reactant-side complex (HfI₄ + Si(NH₂)₃ → HfI₃ + SiI(NH₂)₃, gas phase), doublet; second reactant: a molecular model of a K centre, which is a threefold Si with an unpaired electron; surface modeled: silicon nitride by ωB97X-D3(BJ) → hafnium–iodine distance for the bond that the reaction cleaves 2.83 angstrom, Mayer bond order (MBO) of the Hf–I bond cleaved during the reaction 0.81, silicon–iodine distance for the bond that the reaction forms 3.03 angstrom, Mayer bond order (MBO) of the Si–I bond created during the reaction 0.34
the gas-phase reaction HfI4 + cyclo[OSiH2OSiH2OSiH2OSiH2] → Hf(OSiH2OSiH2OSiH2OSiH2I)I3, second reactant: a molecular model of a siloxane ring of four Si; surface modeled: silica by ωB97X-D3(BJ) → length of the reacting Hf–I bond in the first reactant 2.64 angstrom, first-reactant Mayer bond order for the Hf–I bond that undergoes reaction 1.26, atomic charge of Hf in the first reactant from Hirshfeld population analysis 0.39 e, second reactant's reacting Si–O bond length 1.63 angstrom, Mayer bond order in reactant 2 of the Si–O bond involved in the reaction 1.12, Hirshfeld stockholder charge on the Si atom where the second reactant reacts 0.5 e